M05-2X run on ZnHg₃CdSe₅ (Imm2, No. 44) finished: calculated widest band gap in the vicinity of the Fermi level = 2.665 eV, calculated HOMO-LUMO gap = 2.665 eV
PBEsol+DMFT run on SnMnSe₄ (C2/m, No. 12), isolated sheet, 2 layers thick finished: calculated E_gap = 0.0 eV